Computed values

compound & space group & functional & result \\
\hline
Ag3RuO4 & P4122 & r²SCAN & field gradient Vzz (Ru) 1.84 ×10²¹ V/m²; field gradient's asymmetry (Ru) 0.58; quadrupole coupling size (Ru) 20.5 MHz; highest NQR line (Ru) 5.82 MHz \\
tetragonal Nb$_{2}$MoRu & P4/mmm & r²SCAN & field gradient Vzz (Nb) 0.94 ×10²¹ V/m²; field gradient's asymmetry (Nb) 0.56; quadrupole coupling size (Nb) 7.31 MHz; highest NQR line (Nb) 1.19 MHz; field gradient Vzz (Mo) -6.28 ×10²¹ V/m²; field gradient's asymmetry (Mo) 0.00 \\